Calculations on monoclinic K2LaUS4 in #10 with r2SCAN+rVV10 yield an E_hull of 5 meV atom⁻¹, a crystal binding energy relative to isolated atoms of 5.03 eV atom⁻¹, a mass density of 4.34 g/cm³ and a formation enthalpy with spin-orbit coupling of -1.971 eV atom⁻¹. Calculations on cubic Ca3Ni4Sn4 in #217 with r²SCAN yield a formation energy from the elements of -0.5 eV atom⁻¹.